Relaxed structures from a DFT study of Zn on Si's site near the interface of amorphous SiO2 on amorphous InGaZnO4 (model 2)

They can include metastable forms and reference structures, such as a clean host or a free molecule. Learned potentials proposed many of the starting structures, and made any amorphous part.

A periodic cell (Ga40In40O300Si69Zn41, charge -2), relaxed in HSE06:
490
Lattice="11 11 0 -11 11 0 0 0 26.7144" pbc="T T T"
In -2.828 5.516 0.006
Zn 2.779 6.571 0.097
O 0.758 7.088 0.132
O -7.448 9.041 0.141
O -3.983 12.321 0.073
In -2.614 16.669 0.101
Zn -1.981 12.174 0.172
O 6.765 12.295 0.16
Zn 8.759 12.093 0.328
Zn -0.438 3.357 0.502
In -0.071 9.012 0.485
O -3.757 14.85 0.523
Zn 5.502 10.919 0.614
Zn -0.285 14.533 0.632
O 7.149 14.797 0.588
O -4.309 6.846 0.755
O 6.799 6.824 0.793
Zn -5.246 11.119 0.791
O -4.276 9.46 0.864
O 6.641 9.371 1.022
O 9.647 10.53 0.982
O -1.369 10.565 1.006
Ga -8.514 10.518 1.074
Ga 2.55 10.626 1.053
Zn 2.625 18.578 1.227
O -1.326 18.82 1.219
Zn 2.248 2.683 1.616
Zn 0.114 6.069 1.595
O -1.64 2.384 1.736
O 3.896 6.431 1.706
O 1.618 9.208 1.748
O -1.509 13.427 1.742
O 3.924 17.281 1.722
O -6.821 11.033 1.762
Zn 2.32 13.618 1.778
O 1.418 20.179 1.811
O 0.796 4.106 1.9
O -1.892 5.48 1.996
O 4.147 11.072 1.954
O -9.419 11.907 2.044
O 0.962 15.104 2.045
O -1.245 8.124 2.141
O 1.539 11.92 2.097
O -1.931 16.323 2.095
In 8.422 9.247 2.257
Zn -0.32 17.608 2.32
Zn -0.524 0.785 2.414
In -2.766 9.547 2.383
Zn -0.491 11.83 2.459
In -5.284 6.605 2.609
In 5.696 6.725 2.6
In -3.095 14.449 2.627
In -3.043 3.591 2.814
O 3.304 3.447 3
O 1.459 17.849 2.95
O 1.22 6.717 3.144
O 3.442 14.361 3.078
In 2.852 5.447 3.235
Ga -1.97 6.853 3.324
In 2.861 16.311 3.253
O -3.665 7.769 3.416
Ga -6.434 10.306 3.448
O -4.465 13.137 3.439
O -4.482 4.955 3.54
O 7.459 7.67 3.465
Ga 1.641 8.519 3.479
Ga 4.551 10.277 3.548
O 8.941 10.811 3.539
O 6.65 13.084 3.493
O -2.118 11.087 3.563
O -4.247 16.117 3.646
Ga 1.629 19.602 3.634
O -7.481 8.819 3.732
O -4.625 10.303 3.724
In 0.206 3.631 3.847
O 3.52 8.763 3.812
Ga -2.522 17.019 3.822
O 6.349 10.208 3.868
Zn -6.303 13.515 3.947
In 0.11 14.656 3.874
Zn 4.836 13.45 4.028
Zn 1.908 11.725 4.135
Zn -9.086 11.765 4.077
O 0.219 1.637 4.203
O 0.226 12.685 4.293
O -1.683 3.96 4.423
O 4.463 6.317 4.423
O -7.171 11.684 4.445
Ga 7.379 11.687 4.428
O -1.835 15.066 4.405
O -0.94 17.731 4.423
O 0.931 9.952 4.532
Ga -3.723 11.808 4.517
O 4.4 17.311 4.463
O 3.819 11.662 4.551
O 0.918 21.024 4.606
O -1.289 6.965 4.966
Zn 10.112 11.135 5.144
O 1.541 15.688 5.149
O 1.554 4.659 5.166
Zn -4.138 8.661 5.165
Zn 6.87 8.719 5.16
Zn -0.924 11.186 5.151
Ga -5.257 16.189 5.338
Ga 5.794 16.151 5.265
Ga -7.283 7.776 5.476
Ga 3.702 7.781 5.505
O 1.771 18.817 5.546
O 1.803 7.772 5.632
O -6.439 14.713 5.573
O 4.592 14.704 5.647
O 8.633 12.312 5.686
O -2.397 12.406 5.721
O -5.978 9.084 5.969
O 5.021 9.053 6.046
In 0.248 6.362 6.13
O 6.655 6.754 6.149
O -2.747 9.648 6.108
O 8.314 9.569 6.138
In 0.249 17.38 6.123
Ga 2.796 3.66 6.193
O -4.42 6.74 6.159
O -4.866 12.011 6.246
Ga 2.81 14.676 6.187
O 6.15 11.999 6.325
In -1.923 3.237 6.394
O -3.884 4.242 6.352
Ga 1.117 9.473 6.393
O -8.512 12.829 6.431
In -1.969 14.286 6.433
O -3.953 15.258 6.425
In -6.77 11.177 6.504
O 2.463 12.874 6.455
Ga 1.103 20.504 6.46
In 4.263 11.162 6.555
O -10.968 10.997 6.921
O 0.037 10.999 6.858
O 3.993 6.677 7.048
O -1.444 16.333 7.117
O 3.889 17.812 7.092
O -1.414 5.254 7.237
Ga -3.206 5.819 7.234
O -8.306 9.918 7.282
O 2.676 9.934 7.284
Zn -3.159 11.403 7.308
Zn 7.826 11.402 7.304
Zn -4.837 13.729 7.291
Zn 6.176 13.762 7.25
Ga -3.262 16.82 7.34
O -0.081 2.99 7.431
Ga 0.912 12.499 7.417
O -0.13 14.017 7.434
Ga 0.942 1.483 7.451
Zn -5.448 7.755 7.508
Zn 5.555 7.775 7.518
O -0.111 8.392 7.482
Ga -1.93 8.848 7.509
O -0.125 19.36 7.47
Ga -1.946 19.857 7.604
O 2.834 4.155 7.949
O 2.8 15.183 7.951
O 8.066 13.296 8.15
O 1.067 6.124 8.204
O -2.967 13.302 8.166
O 1.039 17.139 8.204
O -2.769 7.422 8.297
Ga 2.965 5.996 8.383
Ga 2.947 17.008 8.401
O -2.774 18.407 8.373
Zn -0.047 4.533 8.621
O -6.562 11.625 8.611
O 4.401 11.636 8.648
Zn -0.027 15.541 8.625
O -2.605 10.123 8.773
O 8.364 10.13 8.818
Zn -7.678 13.52 8.899
Zn 3.309 13.513 8.863
O -3.821 5.303 9.016
O -5.596 14.091 9.028
O 5.412 14.109 9.002
O -5.566 8.74 9.085
O 5.408 8.735 9.109
O 1.621 12.453 9.123
O -3.815 16.274 9.088
Ga 0.645 7.837 9.216
In -7.425 9.716 9.168
In 3.538 9.727 9.176
O -9.34 12.437 9.154
Ga 0.641 18.846 9.25
O 2.564 7.769 9.571
O 2.548 18.779 9.595
Ga -2.39 2.719 9.821
O 4.168 5.789 9.836
Ga -2.305 6.2 9.767
Ga -2.397 13.728 9.829
O 4.165 16.798 9.835
Ga -2.3 17.205 9.839
Ga -5.356 15.678 9.933
Ga 5.666 15.704 9.889
Zn -1.156 10.585 10.002
O 0.484 9.571 10.082
Zn 9.81 10.596 10.055
O 0.465 20.584 10.091
O -1.052 1.522 10.243
O -1.531 4.402 10.183
O -0.694 7.085 10.232
In -3.917 9.004 10.247
O -1.069 12.519 10.233
O -1.507 15.412 10.154
In 7.03 8.995 10.309
O -0.688 18.096 10.27
In -5.704 12.365 10.413
In 5.318 12.402 10.39
Ga 0.682 1.994 10.573
Ga 0.669 12.992 10.556
O 1.045 3.788 10.933
O -7.28 13.648 10.885
O 3.705 13.644 10.851
O 1.038 14.788 10.924
Ga 3.679 7.098 11.148
O -3.141 7.163 11.147
O -7.513 10.552 11.069
O 3.455 10.55 11.076
O -3.643 13.185 11.118
O 7.36 13.166 11.119
Ga 3.673 18.091 11.162
O -3.137 18.158 11.199
O -4.88 10.653 11.29
O 6.081 10.671 11.304
O -2.262 9.755 11.521
O 8.7 9.754 11.556
Ga 2.747 3.9 11.704
Ga 2.752 14.895 11.681
O 5.95 15.77 11.728
In -9.429 10.115 11.757
In 1.553 10.099 11.761
O -5.073 15.771 11.767
Zn -0.448 4.674 11.924
O -5.739 7.859 11.921
O 5.277 7.876 11.909
Zn -0.422 15.694 11.925
O 0.899 12.087 12.13
O 0.926 1.099 12.153
In -1.349 7.947 12.211
O 2.994 5.677 12.258
O 2.688 8.254 12.313
O 2.977 16.671 12.256
In -1.354 18.97 12.258
O 2.682 19.262 12.318
In -3.331 11.425 12.402
In 7.611 11.416 12.452
In -4.32 6.445 12.745
In 4.382 9.658 12.743
Zn -4.091 14.402 12.69
Zn 6.924 14.409 12.674
O -0.246 6.31 12.848
In -6.605 9.641 12.751
In -4.325 17.447 12.78
O -0.25 17.32 12.868
Zn 1.44 7.042 13.184
Zn 1.441 18.046 13.196
O 0.287 9.055 13.318
O 0.29 20.072 13.319
O 2.636 3.428 13.486
O -4.77 12.811 13.492
O 6.2 12.854 13.519
O 2.632 14.404 13.459
O -2.908 4.708 13.585
O -0.674 14.446 13.623
O -2.941 15.717 13.603
O -0.645 3.43 13.652
O -2.841 7.573 13.824
O -8.57 10.494 13.82
O 2.422 10.483 13.818
In 0.997 2.114 13.928
O 8.915 11.611 13.926
O -2.066 11.655 13.906
In 0.958 13.116 13.882
O -2.842 18.585 13.857
O -5.431 10.461 14.197
O 5.589 10.483 14.17
In 3.489 5.115 14.267
In 3.478 16.082 14.262
O -5.705 6.191 14.418
O 5.291 6.249 14.436
Si 1.12 9.847 14.495
Si 1.131 20.854 14.498
Si -1.818 4.052 14.61
Si -1.827 15.067 14.606
Si -5.367 11.972 14.746
Si 5.614 11.984 14.759
O 0.149 11.048 15.026
O -10.841 11.055 15.041
O 2.179 6.506 15.091
O 2.18 17.485 15.092
Si -1.485 10.929 15.183
Si 9.525 10.918 15.207
O 4.154 12.514 15.236
O -6.804 12.568 15.204
Si -2.827 8.058 15.363
O -1.999 9.427 15.394
O 9.053 9.404 15.446
Si -2.836 19.073 15.394
O -2.679 2.973 15.466
O -2.664 13.991 15.49
O -6.957 8.206 15.626
O 4.024 8.249 15.641
Si -5.689 7.204 15.712
Si 5.308 7.269 15.726
O 1.633 13.462 15.726
O 1.698 2.457 15.776
O -1.132 4.948 15.8
O -4.39 8.116 15.812
O 6.596 8.201 15.81
O 1.429 8.909 15.768
O -1.12 15.979 15.77
O 1.452 19.898 15.756
O 3.936 4.019 16.149
Si 2.521 7.77 16.057
O -4.401 12.114 16.054
O 6.583 12.119 16.065
Si -7.766 13.443 16.132
Si 3.159 13.399 16.12
O 3.894 14.956 16.144
Si 2.534 18.752 16.052
O -2.163 7.151 16.504
O -1.829 11.723 16.54
Si -3.018 12.807 16.52
Si 7.975 12.808 16.517
O -2.249 18.119 16.539
O 9.167 11.725 16.552
O -5.9 6.188 16.958
O 5.131 6.256 16.976
Si -1.604 5.777 17.109
Si -1.577 16.779 17.1
Si 4.703 4.77 17.427
Si 4.648 15.714 17.421
O 2.547 7.499 17.634
O 2.565 18.493 17.631
O 3.137 12.926 17.652
O -7.675 13.002 17.671
O -5.017 14.937 17.85
O 5.909 14.876 17.892
O -2.748 5.008 17.957
O -3.064 13.345 18.041
O 7.94 13.373 18.027
O -2.628 15.959 18.012
O -0.384 17.203 18.11
O -0.447 6.145 18.178
O -10.03 11.745 18.354
O 0.704 11.75 18.387
Si -3.611 3.785 18.551
Si -3.569 14.777 18.561
O 3.586 15.795 18.607
O 3.686 4.845 18.65
Si 1.973 12.747 18.748
Si -8.801 12.754 18.789
O -0.927 20.771 19.142
Si 2.592 7.902 19.194
O 1.338 14.155 19.217
Si 2.63 18.87 19.197
O 1.537 3.128 19.311
O -1.151 9.714 19.263
O 2.981 9.446 19.442
Si 0.044 0.042 19.491
O -7.912 9.392 19.454
Si -0.178 11.009 19.542
Si -0.108 6.49 19.73
Si -0.111 17.539 19.677
O 1.164 7.477 19.79
O 1.193 18.476 19.796
O -7.916 12.024 19.937
O 2.847 12.073 19.934
O 3.693 7.059 20
O 3.697 17.975 19.996
Si 3.843 5.468 20.145
Si 3.755 16.377 20.116
O -0.883 1.154 20.226
O -3.648 3.799 20.16
O -3.653 14.789 20.167
O -1.119 12.073 20.341
O -1.267 18.451 20.363
O 0.177 5.078 20.483
O -1.256 7.373 20.475
Si -8.298 10.567 20.51
Si 2.535 10.599 20.495
O 0.077 16.12 20.455
Si -1.611 20.029 20.456
Si -1.674 8.927 20.627
O -9.896 10.515 20.611
O 0.942 10.475 20.592
Si 1.199 14.955 20.618
Si 1.343 3.963 20.687
O 7.784 9.153 20.674
O 5.184 16.059 20.692
O -5.697 16.256 20.715
O 2.71 4.765 21.035
O -3.25 8.952 21.043
O 2.585 15.71 20.988
Si -4.525 15.403 21.392
Si 6.437 15.352 21.381
O 7.895 11.646 21.619
Si 9.51 11.63 21.642
O 9.878 10.006 21.703
O 5.688 10.206 21.722
O 0.94 13.828 21.742
O 1.099 2.862 21.832
O -1.131 9.934 21.839
Si -1.597 11.535 21.801
Si 7.278 10.153 21.876
O -7.653 10.42 21.95
O 3.147 10.507 21.958
O -3.205 11.432 21.972
O -3.809 5.479 22.221
Si -3.664 9.895 22.327
O -5.21 14.23 22.255
O 5.858 14.156 22.294
O -3.674 16.4 22.289
O -5.245 9.752 22.48
O -0.91 1.516 22.836
Si 4.529 10.576 22.772
O -0.976 12.499 22.923
Si -6.511 10.555 23.061
Si 0.488 2.255 23.193
Si 0.436 13.267 23.166
O -2.366 18.466 23.302
O 7.7 9.806 23.408
O 4.857 12.01 23.43
O -6.04 12.051 23.4
O -1.377 16.105 23.398
O -1.723 4.649 23.49
Si -2.917 5.737 23.544
O -2.196 7.209 23.474
Si -2.776 16.918 23.525
Si -5.695 13.603 23.647
Si 5.265 13.552 23.655
O -2.983 9.609 23.783
O 0.504 6.01 23.933
O 4.43 9.441 23.878
O -9.636 12.166 24.023
O 1.332 12.224 24.032
O 3.895 14.285 24.181
O 0.438 14.52 24.155
O 0.395 3.44 24.252
Si 8.63 8.767 24.27
O -7.043 14.275 24.266
O 0.955 17.028 24.257
Si -0.402 4.829 24.424
O -7.091 9.894 24.399
Si -2.063 8.465 24.479
Si -0.222 15.938 24.482
O -4.5 13.825 24.734
Zn 0.921 7.537 24.847
O 6.378 13.757 24.812
O 3.251 18.329 24.801
O -0.944 20.222 24.807
O -3.744 5.627 24.895
O -3.436 16.678 24.946
O -0.576 8.857 24.957
O 2.732 7.986 25.348
Si 3.984 8.971 25.346
O -5.375 8.29 25.443
Si -6.964 8.627 25.386
Si 2.06 17.387 25.381
Si 1.157 1.164 25.647
O 7.786 8.403 25.613
Si 1.111 12.273 25.661
Si 3.388 14.493 25.704
Si -7.509 14.359 25.824
O 5.188 8.04 25.903
O -2.769 8.091 25.916
O 2.731 15.955 25.884
O -0.941 4.824 26.004
O -0.755 15.924 26.029
O -0.308 12.903 26.115
O -0.262 1.702 26.183
O -9.555 10.67 26.215
O 2.274 13.38 26.244
O 2.87 4.702 26.313
O 3.902 10.261 26.314
O 1.333 10.828 26.303
O -8.608 13.151 26.252
Si -4.594 13.787 26.359
Si 6.243 13.785 26.44
O 1.292 18.188 26.549
Si -4.251 8.184 26.575
Si 6.592 8.171 26.636
O -6.19 13.839 26.697
O 4.648 14.135 26.691
In -0.115 20.067 26.705
